Au-Ni-Co-In compound AuNiCo6In4 in P3m1, no. 156 by MACE-MPA-0 (machine-learned potential) -> formation energy 0.19 eV/atom
barium strontium magnesium silicide (Ba4Sr3MgSi4) in Pm, no. 6 by WC (remark: doubtful: it includes the strain energy of another functional's geometry) -> formation energy -0.37 eV/atom
zinc chromium nickel oxide (Zn5CrNi2O8) in P4/mmm, no. 123 by HSE06 (remark: doubtful: it includes the strain energy of another functional's geometry) -> formation energy -1.44 eV/atom
Mg8TiSi3S16 in Pm, no. 6 by MACE-MPA-0+D3(BJ) (machine-learned potential) -> formation energy -1.32 eV/atom
TiPt2Se5Te in Cm, no. 8 by PET-MAD-S 1.6 (machine-learned potential) (remark: doubtful: it includes the strain energy of another functional's geometry) -> formation energy -0.65 eV/atom
Mg-Ni-Zn-Au compound Mg2Ni8ZnAu in P-4m2, no. 115 by PET-OMat-S (machine-learned potential) -> formation energy -0.13 eV/atom
Ta-Ru-Al compound TaRu2Al5 in I4/mmm, no. 139 by AM05 (remark: doubtful: it includes the strain energy of another functional's geometry) -> formation energy -0.40 eV/atom
WAl2Mo2C5 in R3m by PET-OMAD-S (machine-learned potential) -> formation energy 0.18 eV/atom